First-principles data

According to SOGGA11, WCoPt2 in I4/mmm, tetragonal (AFM stacking of FM (001) layers) has a net magnetization of 0.00 Bohr magnetons per atom.
According to MS2, Hf3FeRh2 in P4/mmm, tetragonal has a N(E) within ~0.2 eV of E_F of 0.706 states/eV per atom, a spin polarization ratio near the Fermi energy of 23.82 % and a maximum local spin moment of 1.245 μ_B.